DFT results

| Formula | System | Functional | Remark | Result |
|---|---|---|---|---|
| amorphous SiO2 film surface with an areal OH density of 4.1/nm² | reaction O-[C5H13O2Si]* + HfCl4 → O-HfCl3* + [C5H13O2Si]Cl at a full inhibitor layer of trimethoxy(propyl)silane (bound by Si(nPr)(OMe)3 + H* → SiC5H13O2* + CH4O; 2.8 per nm²), less one molecule per cell,, 1.45 nm² cell | optB88-vdW//r²SCAN+rVV10 | not checked against measurements; an unconfirmed saddle; one patch of a glass that a learned potential made; the slab has a lower form | ΔETS (vs. separated reactants) 0.82 eV; energy barrier with respect to the adsorbed state 2.15 eV |
| bare Ru(0001) | reaction Ru(tmm)(CO)3 → Ru(tmm)(CO)2* + CO* (Ru(tmm)(CO)3 = tricarbonyl(trimethylenemethane)ruthenium) at a full inhibitor layer of ethanethiol (bound by EtSH → C2H5S* + ½ H2; 6.3 per nm²), 1.57 nm² cell | r²SCAN+rVV10 | not checked against measurements; a higher saddle may lie on the way; a spectator ligand has slipped on or left its metal; an unconfirmed saddle; the inhibitors move aside, over an unknown barrier | ΔETS (vs. separated reactants) 1.98 eV; energy barrier with respect to the adsorbed state 2.41 eV; increase in TS energy caused by the inhibitor, relative to the uninhibited surface, each at its best site 5.92 eV |